First-principles data

optB88-vdW on rev-vdW-DF2 geometries run on bare Mo(110), ordered monolayer of the thiol C12H23F3S (R-SH → RS* + ½ H2, R = 12,12,12-trifluorododecyl), 4.09 molecules per nm², 2 per cell (remark: not checked against measurements) finished: reaction energy per molecule relative to the uncoated surface and gas-phase molecules (negative = favorable) = -3.83 eV
harmonic transition-state theory on r²SCAN+rVV10//rev-vdW-DF2 run on decomposition of surface-bound Nb(CH3)3Cl2 to surface-bound Nb(CH3)2Cl2 and CH3 on silicon-terminated NbSi2(10-12) (remark: the same calculation in rev-vdW-DF2 missed its lab check on barriers; the surface itself rearranges) finished: log₁₀(k_−1/s⁻¹), reverse step, per site with θ = 1 for each reacting adsorbate, T = 300 °C = -4.2